Calculated properties

1. Pb2ZnSF4 [Pm]: r²SCAN crystallographic density Dx 7.47 g/cm³, formation energy ΔEcp relative to the most competing phases 82 meV per atom, atomization energy per atom 3.78 eV per atom
2. Ag3ZnO4 [R-3m, No. 166]: r2SCAN+rVV10 crystallographic density Dx 5.32 g/cm³, formation energy ΔEcp relative to the most competing phases 202 meV per atom, atomization energy per atom 3.18 eV per atom
3. Rb3TlCu2Nb2O2Te6 [P-1]: r²SCAN crystallographic density Dx 4.86 g/cm³, formation energy ΔEcp relative to the most competing phases 46 meV per atom, atomization energy per atom 3.83 eV per atom
4. Ca4Ir3 [I-43d]: r²SCAN crystallographic density Dx 7.69 g/cm³, formation energy ΔEcp relative to the most competing phases 448 meV per atom, atomization energy per atom 4.22 eV per atom, N(EF) 1.11 per eV per atom
5. LiBa3LaTeO8 [Cmcm]: r2SCAN+rVV10 crystallographic density Dx 6.29 g/cm³, formation energy ΔEcp relative to the most competing phases 25 meV per atom, atomization energy per atom 5.40 eV per atom
6. NaZn3GaSe5 [P2_12_12_1, No. 19]: r2SCAN+rVV10 crystallographic density Dx 5.03 g/cm³, formation energy ΔEcp relative to the most competing phases 36 meV per atom, atomization energy per atom 3.14 eV per atom
7. ZrVC2 [R-3m, No. 166]: r²SCAN crystallographic density Dx 6.34 g/cm³, formation energy ΔEcp relative to the most competing phases 147 meV per atom, atomization energy per atom 7.05 eV per atom, N(EF) 0.43 per eV per atom
8. Na2La4Ge2Te3 [P-3m1]: r²SCAN crystallographic density Dx 5.28 g/cm³, formation energy ΔEcp relative to the most competing phases 43 meV per atom, atomization energy per atom 4.30 eV per atom
9. PdAu9Ta12N10 [Pm, No. 6]: r²SCAN crystallographic density Dx 16.40 g/cm³, formation energy ΔEcp relative to the most competing phases 42 meV per atom, atomization energy per atom 6.38 eV per atom, N(EF) 0.19 per eV per atom
10. LaIrS3 [Pnma, No. 62]: r²SCAN crystallographic density Dx 7.21 g/cm³, formation energy ΔEcp relative to the most competing phases 11 meV per atom, atomization energy per atom 5.48 eV per atom
11. Ba3PON3 [P213]: r²SCAN crystallographic density Dx 5.72 g/cm³, formation energy ΔEcp relative to the most competing phases 61 meV per atom, atomization energy per atom 4.80 eV per atom
12. Sn2Nb2O7 [C2/c, No. 15]: r2SCAN+rVV10 crystallographic density Dx 5.84 g/cm³, atomization energy per atom 6.08 eV per atom